First-principles data

| crystal | space group | system | functional | remark | result |
|---|---|---|---|---|---|
| strontium calcium tin oxide SrCa3Sn4O12 | Pm, No. 6 | point defect Al_Sn (site 2 of 2), on 1 of 8 sublattice sites | vdW-DF2 | - | total magnetization of the cell 1 Bohr magnetons; maximum local spin moment 0.306 Bohr magnetons |
| Bi2S3O12 | C2/c, No. 15 | point defect Ge_Bi, on 1 of 4 sublattice sites | DFT-r2SCAN | - | total magnetization of the cell 1 Bohr magnetons |
| GeBi2Te4 | R-3m, No. 166 | point defect Pt_Ge, on 1 of 4 sublattice sites | r²SCAN+rVV10 | - | total magnetization of the cell 2 Bohr magnetons; maximum local spin moment 0.592 Bohr magnetons |
| indium sulfide InS | Pnnm, No. 58 | point defect Mn_In, on 1 of 16 sublattice sites | DFT-r2SCAN | - | total magnetization of the cell 4 Bohr magnetons; maximum local spin moment 4.106 Bohr magnetons |
| magnesium yttrium gallium sulfide MgYGaS4 | Imma, No. 74 | point defect Mg_Ga⁰, 28-site supercell | DFT-HSE06 | doubtful | total magnetization of the cell 0.250 Bohr magnetons; maximum local spin moment 0.057 Bohr magnetons |
| In4Se3S | P3m1, No. 156 | point defect Vac_In⁰ (site 4 of 4), 32-site supercell | DFT (LDA) | doubtful | total magnetization of the cell 0.496 Bohr magnetons; maximum local spin moment 0.084 Bohr magnetons |
| hexagonal perovskite Ba3LaRu2O9 | - | point defect Re_Ru, on 1 of 4 sublattice sites | vdW-DF | doubtful: the moment doesn't fit the electron count, so bands are partly filled on this k-mesh | total magnetization of the cell 3.92 Bohr magnetons; maximum local spin moment 0.960 Bohr magnetons |
| cesium rubidium iridium oxide CsRb2IrO4 | I-4m2, No. 119 | point defect F_O, on 1 of 16 sublattice sites | r²SCAN+rVV10 | - | total magnetization of the cell 7.006 Bohr magnetons; maximum local spin moment 0.783 Bohr magnetons |
| Sb3AsS6 | - | point defect Vac_As⁰ in a sheet, 40-site supercell | DFT-r2SCAN | doubtful | total magnetization of the cell 0.500 Bohr magnetons; maximum local spin moment 0.035 Bohr magnetons |
| Sr2H3B5O11 | C2, No. 5 | point defect B_i⁰, 42-site supercell | MS0 | - | total magnetization of the cell 1 Bohr magnetons; maximum local spin moment 0.307 Bohr magnetons |
| RbAgH2Br4 | I222, No. 23 | point defect S_Br, on 1 of 16 sublattice sites | TM | - | total magnetization of the cell 1 Bohr magnetons; maximum local spin moment 0.179 Bohr magnetons |
| calcium magnesium fluoride CaMgF4 | C2/c, No. 15 | point defect Cu_i⁰, 24-site supercell | WC | - | total magnetization of the cell 0.959 Bohr magnetons; maximum local spin moment 0.347 Bohr magnetons |
| zinc-blende GaP | F-43m, No. 216 | point defect Pt_Ga, on 1 of 27 sublattice sites | DFT-PBEsol | doubtful | total magnetization of the cell 0.229 Bohr magnetons; maximum local spin moment 0.045 Bohr magnetons |
| intermetallic YbCu2 | P63/mmc, No. 194 | point defect Mn_Cu (site 1 of 2), on 1 of 24 sublattice sites | DFT-PBEsol | - | total magnetization of the cell 3.74 Bohr magnetons; maximum local spin moment 3.155 Bohr magnetons |
| SrNi2F6 | P-31m | Fe substituting for Ni, 1 in 6 | DFT-PBEsol | - | total magnetization of the cell 14 Bohr magnetons; maximum local spin moment 3.651 Bohr magnetons |
| LaNi2O4 | C2/c | K substituting for La, 1 in 4 | r²SCAN+rVV10 | - | total magnetization of the cell 6 Bohr magnetons; maximum local spin moment 0.727 Bohr magnetons |
| bixbyite Gd2O3 | - | point defect Zr_Gd (site 1 of 2), on 1 of 16 sublattice sites | DFT-r2SCAN | doubtful | total magnetization of the cell 105 Bohr magnetons; maximum local spin moment 6.923 Bohr magnetons |
| Ag2Ga2STe3 | C2, No. 5 | point defect P_Te (site 1 of 2), on 1 of 12 sublattice sites | DFT-PBEsol | doubtful: the moment doesn't fit the electron count, so bands are partly filled on this k-mesh | total magnetization of the cell 0.778 Bohr magnetons; maximum local spin moment 0.159 Bohr magnetons |
| hexagonal WO3 | P63/mcm, No. 193 | point defect Vac_O⁰ (next to 1 W), 24-site supercell | DFT-r2SCAN | doubtful | total magnetization of the cell 0.443 Bohr magnetons; maximum local spin moment 0.058 Bohr magnetons |
| RbK2Cu3As2 | R-3m | neutral As vacancy, 32-atom cell | DFT-r2SCAN | - | total magnetization of the cell 0.933 Bohr magnetons; maximum local spin moment 0.035 Bohr magnetons |
| magnesium cadmium zinc sulfide Mg2Cd2ZnS5 | Cm, No. 8 | point defect Cu_Zn, on 1 of 5 sublattice sites | DFT (LDA) | - | total magnetization of the cell 1 Bohr magnetons; maximum local spin moment 0.322 Bohr magnetons |
| PuAl2 | Fd-3m | neutral Al-on-Pu antisite, 24-atom cell | DFT-PBEsol | doubtful: the moment doesn't fit the electron count, so bands are partly filled on this k-mesh | total magnetization of the cell 5.902 Bohr magnetons; maximum local spin moment 4.902 Bohr magnetons |
| zinc-blende SiGe | F-43m | Na substituting for Si, 1 in 27 | DFT-r2SCAN | doubtful | total magnetization of the cell 1 Bohr magnetons |
| potassium strontium chromium oxide K2SrCr2O8 | R-3m, No. 166 | point defect Vac_Sr⁰, 52-site supercell | optB88-vdW | - | total magnetization of the cell 1.998 Bohr magnetons; maximum local spin moment 0.124 Bohr magnetons |
| β-CsBiS2 | P21/c, No. 14 | point defect Vac_Cs⁰, 32-site supercell | DFT-r2SCAN | - | total magnetization of the cell 0.999 Bohr magnetons; maximum local spin moment 0.139 Bohr magnetons |
| Zn2SiO4 | I-42d | H substituting for O, 1 in 16 | r²SCAN+D4 | - | total magnetization of the cell 1 Bohr magnetons; maximum local spin moment 0.077 Bohr magnetons |
| SrMnF6 | R-3m | O substituting for F, 1 in 24 | LDA+U | doubtful | total magnetization of the cell 11 Bohr magnetons; maximum local spin moment 2.802 Bohr magnetons |
| orthorhombic CaGeO3 perovskite | - | point defect B_Ge, on 1 of 8 sublattice sites | DFT-r2SCAN | - | total magnetization of the cell 1 Bohr magnetons; maximum local spin moment 0.432 Bohr magnetons |
| Ga3Se2S | P3m1, No. 156 | point defect P_Se (site 4 of 4), on 1 of 12 sublattice sites | DFT (LDA) | doubtful | total magnetization of the cell 0.000 Bohr magnetons; maximum local spin moment 0.000 Bohr magnetons |
| tungsten molybdenum selenide WMoSe4 | R3m, No. 160 | point defect Se_Mo⁰, 24-site supercell | DFT-PBEsol | doubtful: the moment doesn't fit the electron count, so bands are partly filled on this k-mesh | total magnetization of the cell 0.625 Bohr magnetons; maximum local spin moment 0.265 Bohr magnetons |
| WMo2S5Te | P3m1, No. 156 | point defect Sb_Te, on 1 of 7 sublattice sites | DFT (LDA) | doubtful | total magnetization of the cell 0.384 Bohr magnetons; maximum local spin moment 0.041 Bohr magnetons |
| Ga4Al4Se7S | P3m1, No. 156 | point defect Se_Ga⁰ (site 1 of 4), 48-site supercell | rVV10 | doubtful: the moment doesn't fit the electron count, so bands are partly filled on this k-mesh | total magnetization of the cell 0.875 Bohr magnetons; maximum local spin moment 0.194 Bohr magnetons |